First-principles data

1. wurtzite Al0.75Sc0.25N with Ca on 8.33% of the cation sites and Zr on 8.33% of the cation sites, stress-free, one quasi-random Al28Sc12Zr4Ca4N48 cell, single domain: r2SCAN+rVV10 (remark: not checked against measurements) piezoelectric tensor component e33 2.63 C/m², piezoelectric tensor component e31 -0.74 C/m², piezoelectric tensor component e15 -0.28 C/m², piezoelectric modulus e31,f of a laterally clamped film -2.53 C/m²
2. m-HfO₂ (110) slab in vacuum (P21/c, 8 cation layers), 1 O_ads (peroxide)/38 Å² on each face: r2SCAN+rVV10 (remark: not checked against measurements; the k-mesh can miss a band edge) E_ea relative to the bulk conduction-band edge (mean of both sides) 2.06 eV
3. *NC(O)O → *NCO + *O over Cu(111): harmonic transition-state theory on RPBE//rev-vdW-DF2 lg(k_fwd/s⁻¹) at 200 °C 8.8, lg(k_fwd/s⁻¹) at 300 °C 9.5, lg(k_fwd/s⁻¹) at 400 °C 10.0, log10 of the reverse reaction rate per site in s⁻¹ at unit coverages and 300 °C 1.7
4. bare Pt(111), (1-ethyl-1,4-cyclohexadiene)(ethylbenzene)ruthenium adsorbed, 1.07 nm² cell: r2SCAN+rVV10 (remark: crowded by its periodic images; its electronic state is in doubt; the adsorbed molecule has a nearly broken bond) minimum interatomic distance between Ru of the adsorbed molecule and Pt of the substrate surface 2.60 Å, minimum interatomic distance between C of the adsorbed molecule and Pt of the substrate surface 2.11 Å, percentage elongation of the most stretched Ru-C bond of the adsorbate 84 %, net Bader charge of the adsorbed molecule 0.45 e